Simulation summary

SCAN+rVV10 run on orthorhombic NaHCN₂ in Pbcm, N(C)× center, supercell size: 40 atoms, reference: pure elements (remark: doubtful: it includes the strain energy of another functional's geometry) finished: formation energy = 2.31 eV
r2SCAN+SOC run on tetragonal Ag4 Se5 Sn1 in I4/m, Se(Ag)× center, supercell size: 40 atoms, reference: pure elements (remark: doubtful: it includes the strain energy of another functional's geometry) finished: formation energy = 0.73 eV
HSE06 run on tetragonal Hf2 Pd9 Zr1 in P4/mmm, Hᵢ× center, supercell size: 24 atoms, reference: pure elements (remark: doubtful: it includes the strain energy of another functional's geometry) finished: formation energy = 0.67 eV
r2SCAN run on tetragonal Ir1 Ru5 W2 in I4/mmm, Ru(W)× center, supercell size: 32 atoms, reference: pure elements finished: formation energy = 1.12 eV
rVV10 run on monoclinic Nb1 S3 Se5 W3 in Pm, V(Se)× center (site 4 of 5), supercell size: 24 atoms, reference: pure elements finished: formation energy = 2.56 eV
r2SCAN+rVV10+SOC run on hexagonal Mg14 Ni1 Zr1 in P6̄m2, V(Mg)× center (next to 10 Mg and 2 Zr), supercell size: 32 atoms, reference: pure elements (remark: doubtful: it includes the strain energy of another functional's geometry) finished: formation energy = 1.45 eV
PBEsol run on monoclinic Au2 Si3 Y2 in P2₁/m, Au(Si)× center (3-fold site), supercell size: 28 atoms, reference: pure elements (remark: doubtful) finished: formation energy = -0.26 eV
r2SCAN run on trigonal ordered AlP₀.₅As₀.₅ in P3m1, V(P)× center (site 2 of 4), supercell size: 64 atoms, reference: pure elements finished: formation energy = 4.57 eV
PET-OMat-S (machine-learned potential) run on orthorhombic B4 Fe5 Ni3 in Amm2, Fe(Ni)× center (next to 4 B, 5 Fe and 6 Ni), supercell size: 36 atoms, reference: pure elements finished: formation energy = -0.23 eV
PBEsol run on hexagonal Ga1 N2 Sn1 Zr4 in P6̄m2, V(Sn)× center, supercell size: 32 atoms, reference: pure elements (remark: doubtful) finished: formation energy = 2.39 eV
PBEsol run on ScHf3Zr2 in P-62m, neutral Zr vacancy, 48-atom cell, from the pure elements finished: formation energy = 2.56 eV
HSE06 run on trigonal Ag1 Al3 Ni1 in P3m1, V(Ag)× center, supercell size: 45 atoms, reference: pure elements (remark: doubtful: it includes the strain energy of another functional's geometry) finished: formation energy = 0.46 eV